Calculated properties

| Crystal | Space group | Case | Functional | Result |
|---|---|---|---|---|
| Ca2ZrTiO6 | Fm-3m, cubic | - | DFT-PBEsol | volume per atom 12.5 A^3/atom |
| LuAgV4O12 | P-1, triclinic | biaxial ε∥ = +0.5%, (001) plane | DFT-PBEsol | a-axis length 5.592 angstrom; lattice constant b 7.131 angstrom; c-axis lattice parameter 7.141 angstrom; density 4.250 g cm⁻³; nearest-neighbor distance averaged over all atoms 1.762 angstrom; shortest O–X distance (X in the first shell) 1.617 angstrom |